formula & method & remark & distance to the nearest W atom (at the easiest hop's saddle) [Å] & height above the clean surface's outermost atom (at the easiest hop's saddle) [Å] & Bader charge (at the easiest hop's saddle) [e] & magnitude of its Hirshfeld spin moment (at the easiest hop's saddle) [μB] \\
\hline
lone Hf ad-atom on W(100) & r2SCAN+rVV10 & the slab's magnetism may be an artefact & 2.45 & 1.30 & 0.78 & 0.00 \\